Compound & Space group & System & Theory & Remark & Surface energy [J/m2] \\
\hline
LaCu2InO4(11-20) surface & P-3m1 & 3.6 Å thick & HSE12s+SOC & doubtful: it includes the strain energy of another functional's geometry & 0.5 \\
Sr2SbBr(101) surface & I4_1/amd & 17.5 Å thick & GGA-PBEsol & - & 0.4 \\
CaPdGe(010) surface & P2_1/c & 5.7 Å thick & PET-MAD-S 1.6 (machine-learned potential) & - & 1.1 \\
Y2Ni6B(111) surface & Fm-3m & 8.9 Å thick & GGA-PBEsol & - & 1.5 \\
CrFe2Pd8(100) surface & C2/m & 13.2 Å thick & r²SCAN+rVV10 & not the ground state; doubtful: it includes the strain energy of another functional's geometry & 2.2 \\
Hf2Mn3Ge(10-10) surface & P6_3/mmc & 8.5 Å thick & HSE06 & doubtful: it includes the strain energy of another functional's geometry & 1.9 \\
ordered In0.8Al0.2P0.8Sb0.2(100) surface & Imm2 & 8.4 Å thick & LDA & doubtful: it includes the strain energy of another functional's geometry & 0.7 \\
NaCl-type PuSb(001) surface & - & 15.3 Å thick & LDA (VWN) & doubtful: it includes the strain energy of another functional's geometry & 0.8 \\
Ni2ZrGe2(100) surface & P4/nmm & 7.6 Å thick & HSE06 & doubtful: it includes the strain energy of another functional's geometry & 1.6 \\
CaRhBi & Pnma & (100) surface, 14.6 Å film & PET-OMAD-S (machine-learned potential) & - & 0.7 \\
Hg3ZrSe2Br6 & P21/c & (001) surface, 13.5 Å film & r²SCAN & - & 0.3 \\
Sc2SnN & P63/mmc & (11-20) surface, 4.9 Å film & r²SCAN+SOC & doubtful: it includes the strain energy of another functional's geometry & 1.5 \\
TiHfNbC3(110) surface & I4mm & 8.9 Å thick & rev-vdW-DF2 & doubtful: it includes the strain energy of another functional's geometry & 1.9 \\
Pb3S2Se(010) surface & C2/c & 19.0 Å thick & r²SCAN & - & 0.4 \\
Fe3Ga2(10-11) surface & R-3m & 12.5 Å thick & GGA-PBEsol & - & 1.9 \\
SrCu2In5 & C2/m & (001) surface, 4.0 Å film & LDA & - & 1.0 \\